Computed values

rutile GeO2 (P42/mnm), vacancy of Ge, charge -2, spin 1, about Ci symmetry, nucleus: Ge with 6 O at 1.85 to 1.90 Å, 1.9 Å from the atom with the most spin, mean of 2 alike
functional: DD-PBE0 on HSE06 geometries
remark: the isotropic part lacks core polarization
isotropic component of the germanium-73 hyperfine tensor: 5.81 MHz
uniaxial part (A∥ − A_iso)/2 of the Ge-73 hyperfine tensor: -0.12 MHz

zinc-blende SiGe (F-43m), vacancy on the silicon sublattice neighboring a boron-for-germanium substitution, an ordered alloy, charge 0, spin 1/2, about Cs symmetry, nucleus: Ge with 3 Si at 2.39 to 2.40 Å, with the most spin
functional: PBEsol on HSE06 geometries
remark: the isotropic part lacks core polarization
isotropic component of the germanium-73 hyperfine tensor: -110 MHz
uniaxial part (A∥ − A_iso)/2 of the Ge-73 hyperfine tensor: -13.8 MHz